gaseous GeCl4(thf), thf: tetrahydrofuran; PBE0-D3(BJ); total dipole moment 2.26 D; energy of the highest occupied molecular orbital -7.54 eV; computed HOMO–LUMO gap 5.21 eV; zero-point correction 325.6 kJ/mol; absolute entropy at 298 K (standard state) 509 J/(mol K); calculated harmonic wavenumber of the strongest IR absorption band 456 1/cm
InGaZnO₄ (amorphous), O atom (neighbours Ga at 1.86 Å (which has 4 O), Ga at 1.90 Å (4 O), Ga at 2.00 Å (5 O)), defect-free, melt-quenched sample 4, broadened by 1 eV, energy scale aligned to the experimental peak of ZnO; r²SCAN with a full core hole (remark: such values missed their lab check; a learned potential made the glass); O K-edge onset energy (σ = 0.25 Mb) 532.69 eV; O K-edge XAS intensity-weighted average energy (IWAE, 528–548 eV) 538.90 eV; energy position of peak 1 of 2 in the O K-edge X-ray absorption near-edge structure 535.2 eV; energy position of oxygen K-edge XANES peak 2 of 2 537.5 eV
a-Al₂O₃ on bixbyite-type In₂O₃(001), Al atom (bonded to 4 O at 1.75 to 1.81 Å; 2.1 Å from the defect's centre; 2.0 Å into the amorphous Al2O3 from the interface) at an O vacancy (charge +2; 1.2 Å into the amorphous Al2O3 from the interface) in a stack; r²SCAN ΔSCF on HSE06 geometries (remark: atoms' shifts narrowly missed their lab check; one small model of the interface; the frozen core made Al's shifts 12% off in test molecules; not converged with the cell's size); ΔBE (Al 2p, same atom, with defect minus without) 1.11 eV
SiC in P6₃mc, #186, As on C's site at the double Shockley stacking fault (6,2) on (0001), 4H, Zhdanov sequence towards the Si face, q = +1; r²SCAN (VASP) (remark: not checked against measurements; uncertain by about 0.01 eV from the potential step across the fault); energy change on moving the guest from a bulk cubic site on its lower-energy side of the polar fault to the site nearest the fault plane (negative if bound) 0.179 eV; energy change on moving the guest from a bulk cubic site on its lower-energy side of the polar fault to the lowest-energy site near the fault (negative if bound) 0.008 eV
Cu₂O(100) with bridging OH at an areal density of 5.6/nm², standing in for copper's native oxide, reaction [C4H9O3P]H* + HfCl4 → [C4H9O3P]HfCl3* + HCl at a full inhibitor layer of butylphosphonic acid (bound by BuPO3H2 + OH* → PC4H10O3* + H2O; 5.6 per nm²), 1.43 nm² supercell, gas pressure 10 Pa; transition-state theory on rev-vdW-DF2//r²SCAN+rVV10 (remark: not checked against measurements; from a constrained structure, not a true saddle; with estimated vibrations); activation energy for reaction out of the adsorbed state from the Arrhenius equation at 250 °C 4.43 eV; log10 of the first-order rate constant for reaction of the adsorbed species, in s⁻¹, at 250 °C -30.2; log10 of the reactive uptake coefficient at 250 °C -45.2
Si–C bond scission by water in the low-k SiOCH cluster model Si(CH₃)₂(OH)–CH₃ under aqueous conditions, 3 further explicit waters, in pure water, dissociative path; ωB97M-V/C-PCM//B3LYP-D4 (remark: this method missed its lab check); Gibbs energy change ΔG for forming the prereaction complex from the separated reactants at 25 °C 15.4 kJ/mol; Gibbs energy of the first transition state relative to the separated reactants (Si-C breaks and 3 H transfers, 25 °C) 213.1 kJ/mol; G_INT − ΣG(isolated reactants) at 25 °C for the bond-broken intermediate with the vacated site unoccupied 121.4 kJ/mol; product-complex free energy at 25 °C, referenced to the free reactants -85.1 kJ/mol
splitting of a free B(SiCl₃)Cl₂ molecule into neutral B(SiCl₃)Cl and Cl fragments; PBE0-D3(BJ)//ωB97X-D3(BJ) (remark: not checked against measurements); BDE(0 K) 5.02 eV
a free-standing (001) film of 6 cation layers cut from tetragonal (P42/nmc) HfO2, indexed on a 3.6 × 3.6 × 5.2 Å cell, with 2 × (O replaced by NH) on each face per 25 Å² cell; r²SCAN+rVV10 (remark: not checked against measurements; it may have no barrier to the lower form; only metastable); ECN of cation layer 1 from each surface, averaged over the two sides 5.0; ECN of cation layer 2 from each surface, averaged over the two sides 6.3; ECN of cation layer 3 from each surface, averaged over the two sides 6.5
carbon at the coincidence-lattice interface of molybdenum (110) with the nitrogen-terminated (111) face of TiN, A = 0.98 nm² per solute, coincidence lattice of 14:13 surface meshes, azimuthal rotation 0.8°, TiN strained by 0.2% and -2.7%; RPBE (remark: the same calculation in r2SCAN missed its lab check; an idealized interface, with no sites tried inside the TiN; the fracture surfaces are metastable); change in ideal work of separation per segregant atom, Rice-Wang thermodynamic model, segregant on the Mo fracture surface (negative if embrittling) -0.65 eV
interstitial N in a stack with an a-Al₂O₃ dielectric and Mo(110) top and bottom electrodes, N = 8.9×10¹³ cm⁻², 1.3 Å from the electrode's outermost plane at interface 1; PBEsol (remark: one site in one model); electrons donated by the defect to the electrode (Bader) -0.91; nitrogen Bader charge -1.88 e
an O vacancy with added 2 H near the interface of amorphous Al2O3 on amorphous InGaZnO4, 0.2 Å into the amorphous InGaZnO4 from interface 1; HSE06 (remark: one site in one model; the glass itself may hold the carrier; the passivant doesn't stay bonded at the defect; an unsure charge correction; its depth differs with its charge; this method missed its lab check); thermodynamic transition level ε(+4/+2) relative to the valence band maximum of amorphous InGaZnO₄ 2.45 eV
Ca-Zr co-doped wurtzite AlN with 25% Ca and 25% Zr on the cation sites, σ = 0, single SQS configuration, Al₂₄Ca₁₂Zr₁₂N₄₈; r²SCAN+rVV10; κ⊥ (static, perpendicular to c, fixed strain) 11.41; κ33 (static, fixed strain) 16.28